Task: estimate the r²SCAN+rVV10 result for a surface O atom (bonded to Si, and to Al of the adsorbate; level with the adsorbate-free surface's top heavy atom) beside reacted Al(NMe2)3 (turned into C6H19AlN3 (with H from the slab, on O)) on (101)-oriented α-cristobalite SiO₂ with a single-silanol surface concentration of 4.9 × 10¹⁴ cm⁻² (adsorption density 0.61 nm⁻²) (remark: other products may be lower).
Answer: bond length O-Si 1.58 Å and bond length O-Al (to the adsorbate) 1.72 Å